Simulation summary

1. alpha-cristobalite SiO₂ (101) surface carrying 4.9 × 10¹⁴ single silanols/cm², band of the bend of CH bonded to two C and Ru (mixed with the C-C stretch of CH3 bonded to C; C-C stretch of CH2 bonded to C and Ru; the higher in wavenumber of 2 such; one mode per cell) at the reacting site after the step O-H* + Ru(EtCp)(dmpd) → O-Ru(dmpd)* + EtCpH (dmpd = 2,4-dimethylpentadienyl), 1.6 nm² supercell: DFT-PBEsol (remark: such values missed their lab check in r2SCAN+rVV10; the product may have lower forms) harmonic frequency ω 1172 cm^-1